Simulation summary

Within rev-vdW-DF2, the band of the torsion of CH3 bonded to three Ru (one mode per cell) at the reacting site after the step GaMe3 → GaMe2* + Me* on uncovered (0001) face of ruthenium (cell area 1.0 nm²) (remark: such values missed their lab check in r2SCAN+rVV10; the product may have lower forms) is found to have a harmonic wavenumber of 460 cm^-1.
Within r²SCAN+rVV10, the band of the rock of CH3 bonded to Si (the higher in wavenumber of 2 such; 2 modes per cell) at the reacting site after the step O-H* + SiMe3(NEt2) → O-SiMe2(NEt2)* + CH4 on α-cristobalite SiO2(101) surface with 4.9 single silanol groups per nm² (cell area 1.6 nm²) (remark: such values missed their lab check in r2SCAN+rVV10; the product may have lower forms) is found to have an ω_harm (intensity-weighted mean) of 840 cm^-1.
Within hybrid DFT (HSE06), a pair made of a substitutional C dopant and a substitutional N dopant in germanium (Ge) (at the measured lattice, charge 0, C3v symmetry, local vibrational mode: the 2nd highest of 3, 2-fold degenerate) (remark: the cell may be too small) is found to have a harmonic mode frequency ω (64-site supercell, Brillouin zone sampled at one point) of 588 cm^-1.
The band of the Si-H stretch of SiH bonded to three Si (3 modes per cell) at the reacting site before the step Si-H* + CoCp2 → Si-C5H5* + CoH(C5H5) on H/Si(100)-(2×1) at 1 ML coverage (one H on each dimerized Si) (cell area 1.2 nm²) was studied in rev-vdW-DF2, where its ω_harm (intensity-weighted mean) equals 2081 cm^-1.
The band of the bend of OH bonded to three Mo (the lower in wavenumber of 2 such; one mode per cell) at the reacting site after the step H2O → OH* + H* (H2O dissociates at a bond to H) on bare Mo(110) (1.1 nm² cell) was studied in DFT (PBEsol) (remark: such values missed their lab check in r2SCAN+rVV10; the product may have lower forms), where its harmonic wavenumber equals 552 cm^-1.
Within r²SCAN+rVV10, the band of the bend of CH bonded to two C and Ir (mixed with the C-C stretch of CH bonded to two C and Ir; the 4th highest in wavenumber of 6 such; one mode per cell) at the reacting site after the step RuCp2 → Ru(C5H5)* + C5H5* on (2×2)-O/Ir(111), 0.25 ML in fcc hollow sites (cell area 1.0 nm²) (remark: such values missed their lab check in r2SCAN+rVV10; the product may have lower forms) is found to have a harmonic wavenumber of 1082 cm^-1.
A pair made of Si on the Hf site and Sr on the Hf site in ferroelectric orthorhombic hafnia (charge -2, C1 symmetry, local vibrational mode: the 3rd highest of 3, mainly a stretch of O-Si) was studied in DFT (r2SCAN) (remark: its lab check passed, but had no case like this; may lie within the host's longitudinal optical band), where its harmonic wavenumber equals 818 cm^-1 and its ω_harm (defect ²⁸Si → ³⁰Si) equals 812 cm^-1.
A pair made of Cl on the Se site and a Se vacancy in 2H-tungsten diselenide (2H polytype, at the measured lattice, charge +1, C3v symmetry, local vibrational mode: the only one) was studied in DFT (r2SCAN) (remark: may lie within the host's longitudinal optical band), where its harmonic wavenumber equals 323 cm^-1 and its harmonic wavenumber with ³⁷Cl in place of ³⁵Cl at the defect's Cl equals 319 cm^-1.
Within DFT (r2SCAN), a pair made of C on the As site and C on the As site in CuAu-I ordered As2GaIn [#115] (In and Ga in alternate (001) planes (the real alloy is mostly random), charge +2, C1 symmetry, local vibrational mode: the highest of 4 found about its light atoms, mainly a stretch of C-C) is found to have a harmonic wavenumber of 1894 cm^-1, a harmonic mode frequency ω (64-site supercell, Brillouin zone sampled at one point) of 1899 cm^-1 and a harmonic LVM frequency ω of the doubly ¹³C-labeled defect (both ¹²C replaced) of 1820 cm^-1.
The band of the symmetric Si-H stretch of SiH2 bonded to two O (one mode per cell) at the reacting site after the step O-SiH2(NEt2)* + H2O → O-SiH2(OH)* + HNEt2 (earlier: SiH2(NEt2)2 binds at O-H and loses NEt2 as HNEt2) on amorphous InGaZnO4 with 6.9 OH/nm² (cell area 1.2 nm²) was studied in rev-vdW-DF2 (remark: such values missed their lab check in r2SCAN+rVV10; one small patch, and a learned potential made the glass; the product may have lower forms), where its harmonic wavenumber equals 2091 cm^-1.
The band of the wag of NH2 bonded to Hf and Si (the lower in wavenumber of 2 such; one mode per cell) at the reacting site after the step N-HfCl2(NH2)* + NH3 → N-HfCl(NH2)2* + HCl (earlier: HfCl4 binds at N-H and loses Cl as HCl, then NH3 replaces the grafted group's Cl with NH2, releasing HCl) on β-Si3N4(0001) with NH2 and NH coverages of 6.0 and 6.0 nm⁻² (cell area 1.5 nm²) was studied in DFT (PBEsol) (remark: such values missed their lab check in r2SCAN+rVV10; the product may have lower forms), where its harmonic wavenumber equals 816 cm^-1.
The band of the antisymmetric Si-C stretch of CH3 bonded to Si (mixed with the rock of CH3 bonded to Si; the lower in wavenumber of 2 such; 2 modes per cell) at the reacting site after the step SiMe3Cl → SiMe3* + Cl* on pristine TiN(100) (cell area 1.2 nm²) was studied in r²SCAN+rVV10 (remark: such values missed their lab check in r2SCAN+rVV10; the product may have lower forms), where its ω_harm (intensity-weighted mean) equals 667 cm^-1.
The band of the C-H stretch of CH bonded to two C and Rh (the higher in wavenumber of 2 such; 4 modes per cell) at the reacting site before the step C5H5* + H* → CpH (earlier: CpH dissociates at a bond to H) on uncovered (111) face of rhodium (cell area 1.0 nm²) was studied in r²SCAN+rVV10 (remark: such values missed their lab check in r2SCAN+rVV10), where its ω_harm (intensity-weighted mean) equals 3166 cm^-1, its anharmonic wavenumber estimated from a Morse potential equals 3036 cm^-1 and its ω_harm (D in place of H) equals 2345 cm^-1.
Within r²SCAN+rVV10, the band of the bend of NH bonded to three Al (the lower in wavenumber of 2 such; one mode per cell) at the reacting site before the step O-H* + HfCl4 → O-HfCl3* + HCl on AlN(10-10) fully covered with Al–OH and N–H groups (one adsorbate per top-layer Al or N) (cell area 0.9 nm²) is found to have a harmonic wavenumber of 945 cm^-1.
Within PBEsol at r²SCAN's lattice, a pair made of C on the Si site and a Si vacancy in zincblende GeSi (an ordered alloy, charge +1, Cs symmetry, local vibrational mode: the highest of 3) (remark: the cell may be too small; may depend on the cell's size and k-points) is found to have a harmonic wavenumber of 533 cm^-1.
Within HSE06 at r²SCAN's lattice, a pair made of a P antisite on the In site and Sn on the In site in indium phosphide (InP) (charge +1, Cs symmetry, local vibrational mode: the highest of 11) is found to have a harmonic mode frequency ω (64-site supercell, Brillouin zone sampled at one point) of 418 cm^-1.
A pair made of B on the Ga site and B on the Ga site in gallium nitride (GaN) (charge +1, C1 symmetry, local vibrational mode: the 4th highest of 13 found about its light atoms) was studied in DFT (r2SCAN) (remark: further local modes may be missing), where its harmonic wavenumber equals 800 cm^-1 and its ω_harm (¹¹B → ¹⁰B at both defect B atoms) equals 826 cm^-1.
A pair made of Al on the Sc site and a Sc vacancy in C-type scandia (charge 0, C1 symmetry, local vibrational mode: the 2nd highest of 2 found about its light atoms, mostly of atoms other than the defect's Al and O) was studied in PBEsol at r²SCAN's lattice (remark: its lab check passed, but had no case like this; may lie within the host's longitudinal optical band), where its harmonic wavenumber equals 698 cm^-1.
Within rev-vdW-DF2, the band of the bend of OH bonded to two Zr (the highest in wavenumber of 3 such; 2 modes per cell) at the reacting site before the step O-H* + HfCl4 → O-HfCl3* + HCl on hydroxylated (001) surface of monoclinic ZrO2 with 7.5 bridging OH groups per nm² (cell area 1.1 nm²) (remark: such values missed their lab check in r2SCAN+rVV10) is found to have an ω_harm (intensity-weighted mean) of 1014 cm^-1.
A pair made of B on the Ga site and O on the As site in gallium arsenide (GaAs) (charge +1, Cs symmetry, local vibrational mode: the highest of 4, mainly a stretch of O-B) was studied in RPBE at r²SCAN's lattice (remark: the structure may be metastable in r2SCAN), where its harmonic mode frequency ω (64-site supercell, Brillouin zone sampled at one point) equals 1193 cm^-1.
Within DFT (r2SCAN), O on As's site next to Si on Al's site in zinc-blende AlAs [F-43m] (charge 0, C3v symmetry, local vibrational mode: the 7th highest of 8, shared by the defect's O and Si, in a phonon gap) (remark: its lab check passed, but had no case like this) is found to have a harmonic wavenumber of 272 cm^-1, a harmonic LVM frequency with the defect's ¹⁶O replaced by ¹⁸O of 267 cm^-1 and an ω_harm (defect ²⁸Si → ³⁰Si) of 268 cm^-1.